| Crystal | Space group | System | Functional | Remark | Result |
|---|---|---|---|---|---|
| B diffusion along the Σ7 (321)[-111] symmetric tilt grain boundary in bcc Mo | - | - | RPBE | the same calculation in r2SCAN missed its lab check | diffusion activation energy along [-111], including any defect formation 0.74 eV; diffusion activation energy along [1-45], including any defect formation 3.21 eV; activation energy difference relative to bulk diffusion, along the easiest direction -0.46 eV; difference between grain-boundary and bulk activation energies plus segregation energy (lowest-barrier direction) -3.07 eV |
| ordered Hf0.5Zr0.5O2 | Pc, #7 | Si-on-Hf substitution neighboring a La-on-Zr substitution (Si_Hf–La_Zr), polar orthorhombic phase, Hf and Zr in alternate (001) planes, charge 0, spin 1/2, about C1 symmetry, nucleus: Zr with 7 O at 2.03 to 2.41 Å, 2.05 Å from the atom with the most spin | r²SCAN on HSE06 geometries | a lower, rearranged state exists | Voronoi atomic spin population ρ -0.008 electrons |
| an O vacancy with added H near the interface of monoclinic HfO2(001) on amorphous SiO2 | - | 0.2 Å into the monoclinic HfO2 from interface 1 | TASK | one site in one model; the defect moves or rebonds away from this site; includes a wider rearrangement of the stack; its depth differs with its charge; the same calculation in HSE06 missed its lab check | thermodynamic transition level ε(+1/-1) referenced to the valence band maximum of monoclinic HfO2 4.50 eV |
| ZnCl2 bulk phase | Pna21 | etch reaction ZnCl2(s) + 2 pyridine(g) → ZnCl2(py)2(g) (py = pyridine) | HSE06-D3(BJ)//r²SCAN+rVV10 | only r2SCAN+rVV10 has a lab check's verdict | ΔE_overall per atom removed -0.47 eV |
| zinc-blende indium phosphide | - | Si-on-In substitution neighboring an O-on-P substitution (Si_In–O_P), charge +1, spin 1/2, about Cs symmetry, nucleus: O with 1 Si at 1.62 Å and 1 In at 2.27 Å, part of the defect, 3.2 Å from the atom with the most spin | HSE06 hybrid DFT | this charge is never the stable one | Fermi contact hyperfine coupling a_iso of ¹⁷O -123 MHz; anisotropic ¹⁷O hyperfine coupling constant b (A∥ = a + 2b) -4.79 MHz; eQV_zz/h at the ¹⁷O nucleus -4.85 MHz; quadrupolar asymmetry parameter η_Q 0.35; Voronoi atomic spin population ρ 0.086 electrons; s-orbital spin population in the atom's PAW sphere 0.014 electrons |
| amorphous Ga-Zn oxide (Ga:Zn = 1:5) | - | Zn atom (bonded to 4 O; 3.71 Å from the defect) at an O vacancy holding one H (charge -1; as H on metal; the missing O was bonded to 2 Ga and 1 Zn; nearest metals Ga at 1.4 Å, Ga at 1.6 Å, Zn at 1.7 Å, Zn at 3.2 Å and Zn at 3.3 Å) | HSE06 on r²SCAN geometries | such values missed their lab check; a learned potential made the glass; it may ionize in a larger cell; metals trap two of the electrons, and in HSE06 such forms are almost never as stable as charge +1 | C_Q(⁶⁷Zn) -25.1 MHz |
| reaction Si3H8* → SiH3SiH2* + SiH3* on Si-terminated PtSi(011) (axes b < a < c) precovered with 5.1 F per nm² | - | supercell area of 1.58 nm² | harmonic transition-state theory on rev-vdW-DF2 | this method missed its lab check on clean surfaces' barriers; it may split as it lands; the barrier may be too high, as the path starts above the reactants' lowest state; the surface itself rearranges; the layer rearranges into a higher form than its reference, and a lower one may exist | log10 of the rate constant of the forward reaction in s⁻¹ at 200 °C -23.2; log10 of the rate constant of the forward reaction in s⁻¹ at 300 °C -16.8; log10 of the rate constant of the forward reaction in s⁻¹ at 400 °C -12.3 |
| ZB AlN containing 4.17% zinc and 4.17% germanium (cation basis) | - | 0 GPa, Al44Zn2Ge2N48 quasirandom supercell, single configuration | r²SCAN+rVV10 | not checked against measurements | energy above the wurtzite phase 50.2 meV per formula unit |
| clean Ru(0001) | - | band of the W-F stretch of F bonded to Ru and W (the higher in wavenumber of 2 such; one mode per cell) at the reacting site before the step WF5* → WF4* + F* (earlier: WF6 dissociates at its bond to F), 1.0 nm² surface cell | GGA-PBEsol | - | average length of the bonds undergoing the stretching vibration 2.024 angstrom |
| α-Al2O3 | R-3c | Y on Al's site next to Zr on Al's site, in its lowest form at each charge | HSE06 hybrid DFT | not checked against measurements | transition level ε(+1/0) measured from the VBM 6.01 eV; ∂(ε(+1/0) − E_VBM)/∂P 14 meV/GPa; pressure coefficient of the (+1/0) transition level relative to the conduction band, as depth below the CBM 37 meV/GPa |
| amorphous 1:4:1 indium-gallium-zinc oxide | - | O atom (bonded to 2 Ga and 1 Zn at 1.81 to 2.05 Å), melt-quench model no. 8, without defects | r2SCAN meta-GGA | such values missed their lab check; a learned potential made the glass | ¹⁷O NMR quadrupolar coupling parameter C_Q 4.91 MHz; η_Q 0.78 |
| a-MgSiO3 | - | one triplet O2 molecule, at one cell's bottleneck, in a ring of 4 Mg, 2 Si and 6 O atoms, centred 1.98 Å from the nearest atom of the undisturbed glass, closest contact O to Mg 2.11 Å | PBE0-D3(BJ) on r²SCAN+rVV10 geometries | not checked against measurements; a learned potential made the glass; bonds of the glass change; the search can miss sites where the gas takes an electron or reacts; counted from a lower form of the glass; the gas is partly an ion, which semilocal DFT favours | permeation barrier (highest point on the lowest-barrier path through the glass, relative to the free gas) 2.40 eV; diffusion barrier (highest point on the lowest-barrier path through the glass, relative to the lowest-energy site) 2.55 eV |
| the aqueous cleavage of the Si-Si bond of SiH(OH)-SiH2 in the ring SiH(OH)(SiH2)5 (a cluster model of amorphous silicon) by F⁻ | - | 3 further explicit waters, etchant at 1 mol/L, associative path | r²SCAN-D4/SMD//B3LYP-D4 | this method missed its lab check; no saddle was found, so a constrained structure stands in for it | free energy of the second transition state (Si–Si bond breaking) with respect to the isolated reactants at 25 °C 45.0 kJ/mol |
| clean (-111) face of ZrO2 in the monoclinic phase | - | C atom (bonded to 3 H and C; 1.8 Å above the adsorbate-free surface's top heavy atom) of intact adsorbed GaEt3, at a coverage of 0.75/nm² | r²SCAN on r²SCAN+rVV10 geometries | - | net Bader charge of the carbon atom in the ground state 0.02 e; Bader charge of C with the core hole (hole charge included) -1.10 e; Bader electrons gained by the adsorbate upon core-hole creation (overestimates the charge transfer) 0.11 |
| a single Zr adatom at a B step (with a triangular microfacet) of Pt(111) | - | - | transition-state theory on r²SCAN+rVV10 with PBEsol's prefactor | this method missed its lab check on barriers; the adatom is metastable, as it's lower once it enters or rearranges the surface; the slab's magnetism may be an artefact | jump rate per path parallel to the step at its foot, 25 °C 48 s⁻¹; jump rate per path parallel to the step at its foot, 100 °C 6600 s⁻¹; jump rate per path parallel to the step at its foot, 250 °C 1.8e+06 s⁻¹; jump rate per path parallel to the step at its foot, 400 °C 4e+07 s⁻¹ |
| amorphous 3:1:1 indium-gallium-zinc oxide | - | O atom (neighbours In at 2.04 Å (which has 5 O), In at 2.08 Å (5 O), In at 2.11 Å (5 O); 2.85 Å from the defect) at an O vacancy with one H 3.6 Å away (charge -1; as H on metal; the missing O was bonded to 2 In and 1 Zn; the metals nearest to the vacant site are In at 1.6 Å, In at 2.1 Å, In at 2.2 Å, Zn at 2.6 Å and Zn at 3.1 Å) | r2SCAN meta-GGA | such values missed their lab check; a learned potential made the glass; it may ionize in a larger cell; metals trap two of the electrons, and in HSE06 such forms are almost never as stable as charge +1 | ¹⁷O NMR quadrupolar coupling parameter C_Q 4.94 MHz; η_Q 0.57 |
| rutile germanium dioxide | - | Ru-on-Ge substitution (Ru_Ge), net spin moment: 2 μB for charge 0, 1 μB for charge -1 | HSE06 hybrid DFT | - | generalised configuration coordinate offset ΔQ between the 0 and -1 charge states 0.80 amu^½ Å; max. atomic displacement, 0/-1 0.05 angstrom |
| Al(CH3)2(Cp)* → Al(CH3)(Cp)* + CH3* on the Al/Rh-terminated RhAl(110) surface | - | - | harmonic transition-state theory on rev-vdW-DF2 | this method missed its lab check on barriers; an adsorbate's ring lies on the surface, and has nearly left its metal | log10 of the rate constant of the forward reaction in s⁻¹ at 200 °C 11.6; log10 of the rate constant of the forward reaction in s⁻¹ at 300 °C 11.8; log10 of the rate constant of the forward reaction in s⁻¹ at 400 °C 12.0; log10 k_b (s⁻¹ per site, unit coverages) at 300 °C 9.5 |
| hydroxylated monoclinic HfO2(-111) with terminal and bridging OH densities of 2.3 and 2.3 nm⁻² respectively | - | band of the skeletal bend at Si bonded to two C, N and O (2 modes per cell) at the reacting site after the step O-H* + SiMe2(NMe2)2 → O-SiMe2(NMe2)* + HNMe2, 1.3 nm² surface cell | r²SCAN+rVV10 | the product may have lower forms; less sure, as it couples to atoms that were held | relative weight of the specified vibration in the band 36 % |
| amorphous Ga-Zn-O with Ga:Zn = 1:2 | - | Zn atom (neighbours O at 1.93, 1.95 and 2.02 Å; H at 1.66 Å; nearest metal Zn at 2.92 Å; 1.66 Å from the defect) at an O vacancy holding one H (charge -1; as H on metal; the missing O was bonded to 1 Ga and 2 Zn; nearest metals Zn at 1.4 Å, Ga at 1.6 Å, Zn at 2.3 Å, Zn at 3.2 Å and Zn at 3.3 Å) | r²SCAN ΔSCF | not checked against measurements; a learned potential made the glass; metals trap two of the electrons, and in HSE06 such forms are almost never as stable as charge +1; without the cell's charged background, about 0.2 eV higher per unit of positive charge | E_B(Zn 2p) − ⟨E_B(Zn 2p, defect-free film)⟩ -0.13 eV |
| NH2/H-terminated AlN(10-10) (NH2 on every top Al, H on every top N) with 6.5 NH2 nm⁻² exchanged for Br | - | reaction NH2(surface) + 1/2 Br2(g) → Br(surface) + 1/2 N2(g) + H2(g), 0.93 nm² supercell | r²SCAN+rVV10 | not checked against measurements | mean differential reaction energy over the range from zero to this coverage -0.15 eV |
| surface reaction SiH3N(CH3)2* → N(CH3)2* + SiH3* over Si-terminated tetragonal MoSi2(112) pre-covered by 6.5 Br atoms per square nanometre | - | supercell area of 1.24 nm² | harmonic transition-state theory on rev-vdW-DF2 | this method missed its lab check on clean surfaces' barriers; the layer has a lower arrangement that the search missed; the barrier may be too high, as the path starts above the reactants' lowest state; the surface itself rearranges; may be too fast, as any rise to the separated fragments isn't counted | log₁₀ of the reaction probability per gas-surface collision at 300 °C, without blocking by the layer -18.5 |
| interstitial O near the SiO2/4H-SiC interfaces on both polar faces | - | 3.9 Å deep in amorphous SiO2, counted from interface 2 (C face (000-1) of 4H-SiC), coordinated by 2 Si at charge 0, by 2 Si at charge -2 | HISS | one site in one model; includes a wider rearrangement of the stack; its rebonding leaves an atom further out short of a bond; the defect moves or rebonds away from this site; not converged with the cell's size; its depth differs with its charge; the same calculation in HSE06 missed its lab check | effective electron correlation energy, U_eff, of the defect in charge state -1 0.43 eV |
| a single Pt adatom on Nb(100) | - | - | GGA-PBEsol | the same calculation in r2SCAN+rVV10 missed its lab check on metal adatoms | ΔE_ads from the free atom (negative = exothermic) -7.879 eV |